Computed values

Formula & Symmetry & Case & Method & Remark & Result \\
\hline
amorphous oxide of Ga and Zn in the atomic ratio 1:1 & - & O atom (bonded to 2 Ga and 1 Zn; 3.67 Å from the defect) at an O vacancy with one H 2.8 Å away (charge -1; as H on metal; the missing O was bonded to 2 Ga and 1 Zn; the metals nearest to the vacant site are Ga at 1.5 Å, Zn at 1.9 Å, Ga at 2.1 Å, Zn at 3.3 Å and Ga at 3.4 Å) & DFT-r2SCAN & such values missed their lab check; a learned potential made the glass; metals trap two of the electrons & ¹⁷O quadrupolar coupling constant C_Q 5.81 MHz; electric-field-gradient (EFG) asymmetry η 0.40 \\
β-Si$_{3}$N$_{4}$ & - & germanium substitutional on silicon neighboring hydrogen at an interstitial site, N↑ − N↓ equivalent to 0 μB at q = +1 and 1 μB at q = 0 & DFT-HSE06 & it has rearranged away from the named sites; one charge is never the lowest (negative U); one vibration describes it poorly; such barriers missed their lab check, and real ones can be far lower & ΔE$_{b}$ for hole capture, q = 0 (classical, from potential energy curves along the configuration coordinate) 0.18 eV \\
amorphous indium gallium zinc oxide with an atomic ratio of In:Ga:Zn = 1:2:1 & - & 36 Ga atoms, non-defective cell, melt-quench realization 6 & r²SCAN with semicore states & such values missed their lab check; a learned potential made the glass & mean absolute C_Q(⁷¹Ga) (all sites) 19.2 MHz; site-averaged magnitude of the ⁷¹Ga NMR quadrupolar coupling C_Q (30 sites with 4 O in the first coordination shell) 19.4 MHz; site-averaged magnitude of the ⁷¹Ga NMR quadrupolar coupling C_Q (6 sites with 5 O in the first coordination shell) 18.2 MHz \\
C & Fd-3m & S on C's site next to interstitial C, charge +2, C1 symmetry, local vibrational mode: the highest of 3 found about its light atoms, mainly a stretch of C-C & RPBE at r²SCAN's lattice & - & harm. freq. 1824 cm⁻¹ \\
sphalerite (ZnS) & - & phosphorus substitutional on sulfur & DD-RSH-CAM & a charge may not be stable; this method missed its lab check & highest thermodynamically stable charge state 2 e \\
fluorinated (001) surface of monoclinic HfO$_{2}$, with 7.6 bridging F per nm², after adsorbing 3.8 HF per nm² & - & removal of one surface atom as H2O(g), periodic surface cell, 1.05 nm² in area & r²SCAN+rVV10 & not checked against measurements; an upper bound; the starting surface has a lower form & E$_{removal}$ (easiest site found, any ligands from the surface) 2.02 eV \\
amorphous In-Ga-Zn oxide (In:Ga:Zn = 1:1:4) & - & O atom (bonded to 1 In, 2 Ga and 1 Zn; to 1 In and 2 Ga without the defect; 2.63 Å from the defect) at interstitial H (charge +1; as a hydroxyl; nearest metals Zn at 2.4 Å, Ga at 2.4 Å, Zn at 2.6 Å, In at 2.7 Å and Ga at 2.8 Å) & LAK on r²SCAN geometries & such values missed their lab check; a learned potential made the glass; includes a lasting rearrangement of the glass & ¹⁷O quadrupolar coupling constant C_Q 3.76 MHz \\
homogeneous gas-phase protolytic reaction between BCl$_{3}$ and PH$_{3}$ producing BCl$_{2}$PH$_{2}$ and HCl & - & - & ωB97M-V//ωB97X-D3(BJ) & this method missed its lab check on activation energies & enthalpic barrier at 298 K from infinitely separated reactants along the singlet reaction path 137.8 kJ/mol \\
reaction MoHCp(CO)3* → MoHCp(CO)2* + CO* on Mo(110) precovered with 11.4 O per nm² & - & slab area 1.75 × 10⁻¹⁴ cm² per cell & harmonic transition-state theory on RPBE//rev-vdW-DF2 & the layer has a lower arrangement that the search missed; may be too fast, as any rise to the separated fragments isn't counted & log10 of the reactive sticking coefficient at 300 °C, neglecting site blocking by the layer -8.2 \\
amorphous SiO2 with 4.1 OH per nm² & - & reaction O-H* + O-B(OEt)2* → (O)2B(OEt)* + EtOH (later ligand exchange; following O-H* + B(OEt)3 → O-B(OEt)2* + EtOH; the grafted B is bonded to one O of the surface), 1.45 nm² cell & r²SCAN+rVV10 & one patch of a glass that a learned potential made & saddle-point distance R(H···O) of the bond formed in the reaction 1.18 angstrom; saddle-point distance R(B···O) of the bond formed in the reaction 1.64 angstrom; TS bond length of the scissile O-H bond 1.23 angstrom; TS bond length of the scissile B-O bond 1.52 angstrom; saddle-point imaginary-mode frequency (lower bound) 918 cm⁻¹ \\
aqueous cleavage of the Si-Si bond of SiH$_{3}$-SiH$_{3}$ (a cluster model of silicon) by F⁻ & - & without additional explicit water molecules, etchant 1 mol L⁻¹, associative route & DLPNO-CCSD(T)/CBS//B3LYP-D4 plus ωB97M-V/SMD solvation & this method missed its lab check; rough, as its top isn't a saddle; with so few waters the barrier may be far off & effective activation Gibbs energy at 25 °C (maximum rise above the lowest preceding minimum, reactants included) 32.7 kJ/mol; decadic logarithm of the Eyring–Polanyi rate per bond in s⁻¹ at 25 °C with etchant at 1 mol dm⁻³ 7.1 \\
IrSi & Pnma, no. 62 & zinc diffusion via vacancies, Si-site species + V_Si pair, cell setting with b < a < c & DFT-r2SCAN & this method missed its lab check & Q at fixed vacancy concentration 0.77 eV \\
H at an interstitial site in amorphous In-Y oxide (In:Y = 5:1 at. ratio) & - & - & HISS & a learned potential made the glass; not checked against measurements; only 4 of 12 sites gave a value; a larger cell would probably lower r2SCAN's barrier at some sites & σ$_{sites}$ of the minimum single-hop barrier for H moving from a metal to a hydroxyl, q = -1 0.44 eV \\
the reaction (CH3)2NNH2* → N(CH3)2* + NH2* on Rh(111) precovered with 1.3 hfac per nm² & - & 1.57 nm² cell, hfac: hexafluoroacetylacetonate & RPBE//rev-vdW-DF2 & any barrier to entering the layer is left out & transition-state energy referenced to the vapour-phase reactant -0.24 eV \\
amorphous indium gallium zinc oxide with an atomic ratio of In:Ga:Zn = 3:1:1 & - & In atom (bonded to 5 O; 3.85 Å from the defect) at an O vacancy holding one H (charge -1; as H on metal; the missing O was bonded to 2 In, 1 Ga and 1 Zn; nearest metals Zn at 2.0 Å, Ga at 2.1 Å, In at 2.3 Å, In at 2.5 Å and In at 3.2 Å) & HSE06 on r²SCAN geometries & such values missed their lab check, which had only other elements; a learned potential made the glass; it may ionize in a larger cell; metals trap two of the electrons, and in HSE06 such forms are almost never as stable as charge +1 & ¹¹⁵In NQCC (C_Q) -328 MHz \\
4H-SiC & - & magnesium substitutional on silicon neighboring a native carbon interstitial, quasi-cubic Si site, spin moment 0 μB in charge state 0 and 1 μB in charge state -1 & DFT-HSE06 & such values missed their lab check & Franck–Condon relaxation energy in charge state 0 after a vertical transition from charge state -1 0.74 eV; HR factor, q = 0, starting at the q = -1 geometry 13; effective vibrational quantum ħΩ at charge 0 along the generalized coordinate Q between charge states 0 and -1 53 meV; Franck–Condon relaxation energy in charge state -1 after a vertical transition from charge state 0 0.73 eV; HR factor, q = -1, starting at the q = 0 geometry 10; effective vibrational quantum ħΩ at charge -1 along the generalized coordinate Q between charge states 0 and -1 67 meV \\